compound; functional; electron barrier from the first layer into the second [eV]
junction between In0.4375Al0.4375Ga0.125P and GaAs (substrate: GaAs(001)); HSE06 + spin-orbit coupling; -0.222